DFT results

Task: estimate the DFT (r2SCAN) result for Ba6Hf3MoO18TaTc [Pm].
Answer: largest atomic moment 1.62 μB, magnetisation 0.00 T and lead of parallel spins over the best other order -77.9 meV per magnetic atom

Q: What does r2SCAN+rVV10 give for Nb2OTe2 [P21/m] (remark: the magnetic order is undecided)?
A: The largest atomic moment is 0.13 μB, the magnetisation is 0.01 T and the size of the spin polarisation at Fermi level is 15 %.

Q: What does DFT (r2SCAN) give for IrO6YZr [Pc]?
A: The largest atomic moment is 0.68 μB, the magnetisation is 0.00 T and the lead of parallel spins over the best other order is -18 meV per magnetic atom.

Q: What does DFT (r2SCAN) give for Ag4O5Ru [P-1]?
A: The largest atomic moment is 1.30 μB, the magnetisation is 0.00 T and the lead of parallel spins over the best other order is -64 meV per magnetic atom.

Q: What does DFT (r2SCAN) give for Cu2Eu3Se4 [C2/m] (remark: the magnetic order is undecided)?
A: The largest atomic moment is 6.84 μB, the magnetisation is 1.13 T, the size of the spin polarisation at Fermi level is 100 % and the lead of parallel spins over the best other order is 1 meV per magnetic atom.

Task: estimate the DFT (r2SCAN) result for MnN2Ta [Cm] (remark: the magnetic order is undecided).
Answer: largest atomic moment 3.60 μB, magnetisation 1.13 T and size of the spin polarisation at Fermi level 86 %

Task: estimate the r2SCAN+rVV10 result for Bi2FeTe5 [P21/c].
Answer: largest atomic moment 3.13 μB, magnetisation 0.00 T and lead of parallel spins over the best other order -262 meV per magnetic atom

Q: What does r2SCAN+U give for F3Mo [Pm-3m]?
A: The largest atomic moment is 1.74 μB, the magnetisation is 0.00 T and the lead of parallel spins over the best other order is -91 meV per magnetic atom.
Measurements on F3Mo (rhombohedral VF3 type, R-3c) find an ordered moment of 3 μB (for Mo, approximate, neutron diffraction).

Task: estimate the DFT (r2SCAN) result for AlC3Cr2Ti2 [P63/mmc].
Answer: largest atomic moment 1.75 μB, magnetisation 0.00 T, size of the spin polarisation at Fermi level 0.00 % and lead of parallel spins over the best other order -20 meV per magnetic atom

Q: What does DFT (r2SCAN) give for CuGaMn2 [P4/mmm]?
A: The largest atomic moment is 3.73 μB, the magnetisation is 0.00 T, the size of the spin polarisation at Fermi level is 0.00 % and the lead of parallel spins over the best other order is -13 meV per magnetic atom.

Q: What does r2SCAN+U give for Fe3O6Sc [Ia-3]?
A: The largest atomic moment is 3.96 μB, the magnetisation is 0.00 T and the lead of parallel spins over the best other order is -101 meV per magnetic atom.

Task: estimate the DFT (PBEsol) result for BaO3Tc [Pm-3m].
Answer: largest atomic moment 1.11 μB, magnetisation 0.00 T and lead of parallel spins over the best other order -138 meV per magnetic atom

Task: estimate the DFT (r2SCAN) result for ordered FeGa1.5Al2.5 [Pbcm].
Answer: largest atomic moment 1.29 μB, magnetisation 0.00 T, size of the spin polarisation at Fermi level 0.00 % and lead of parallel spins over the best other order -39 meV per magnetic atom

Task: estimate the DFT (r2SCAN) result for MnN2Ti [P63mc].
Answer: largest atomic moment 3.44 μB, magnetisation 0.00 T and lead of parallel spins over the best other order -477 meV per magnetic atom

Q: What does DFT (r2SCAN) give for NaAgFe2S4 [Pc]?
A: The largest atomic moment is 3.36 μB, the magnetisation is 0.00 T and the lead of parallel spins over the best other order is -500 meV per magnetic atom.

Q: What does DFT (r2SCAN) give for Ti4Cr2C5As [P63/mmc]?
A: The largest atomic moment is 2.05 μB, the magnetisation is 0.00 T, the size of the spin polarisation at Fermi level is 0.00 % and the lead of parallel spins over the best other order is -17 meV per magnetic atom.